The (001) surface of TiSnS4 (P21/c) (9.1 Å thick) was studied in r2SCAN, where its surface energy equals -0.14 J/m2.
Within HSE06, a (001) surface slab of Hf2IrPd (thickness ≈ 9 Å, indices referred to the ordered cell, Co substituted for the outermost Ir) is found to have a work function of 3.86 eV.